Computed values

crystal & space group & theory & G-modulus [GPa] & E [GPa] \\
\hline
X1-lanthanum oxyorthosilicate & - & DFT-PBEsol & 44 & 115 \\
Cr3BeSiB4 & Imm2 & DFT-PBEsol & 198 & 477 \\